First-principles data

1. bismuth selenobromide (Pnma, orthorhombic), cell parameters taken from BiSeI: DFT (LDA) electron band mass 0.29 m0
2. AsI3 (R-3): rev-vdW-DF2 electron band mass 0.46 m0
3. β-quartz silicon dioxide, under biaxial strain of +2% in the (10-10) plane: DFT-PBEsol electron band mass 0.52 m0; vs experiment: SiO2 (amorphous): electron mass 0.5 m_e (film, tunnelling effective mass, thermally grown thin oxide, Fowler-Nordheim tunnelling)
4. yttria (P2_1/m, monoclinic): GLLB-SC electron band mass 0.96 m0
5. WMoS4, sheet: GFN1-xTB (tight binding) electron band mass 0.49 m0
6. zirconium orthosilicate (Imm2, orthorhombic), cell parameters taken from GeSiO4: DFT-PBE electron band mass 0.71 m0
7. CdS4Sc2 (I-4, tetragonal), cell parameters taken from CdAl2S4: SCAN electron band mass 2.10 m0
8. CaSnPbCl6 (P312), -1.2% biaxial strain in the (0001) plane: revTPSS electron band mass 0.61 m0